Computed values

wurtzite GaN in P63mc, As on N's site next to a vacancy of Ga, charge -2, spin 1/2, about Cs symmetry, nucleus: As with 3 Ga at 2.36 to 2.37 Å, part of the defect and with the most spin | PBEsol on HSE06 geometries (remark: the isotropic part lacks core polarization; in a test radical the isotropic part was over 25% off the all-electron value) | A_iso(⁷⁵As): 1707 MHz | axial hyperfine interaction parameter b for ⁷⁵As (where A∥ = a + 2b): 85.4 MHz
Al1 N1, As_{Al} center, charge -3, spin 1/2, about C1 symmetry, nucleus: As with 1 N at 2.01 Å and 2 Al at 2.52 to 2.58 Å, part of the defect and with the most spin | r2SCAN on HSE06 geometries (remark: this charge is never the stable one; the isotropic part lacks core polarization; in a test radical the isotropic part was over 25% off the all-electron value) | A_iso(⁷⁵As): 81.7 MHz | axial hyperfine interaction parameter b for ⁷⁵As (where A∥ = a + 2b): 186 MHz